First-principles data

| crystal | symmetry | case | functional | erbium Bader net charge at a total defect charge of +1 [e] |
|---|---|---|---|---|
| ordered Mg₀.₂₅Zn₀.₇₅Se | P4̄3m | substitutional erbium on the zinc site (ErZn), an ordered alloy | r2SCAN | 1.87 |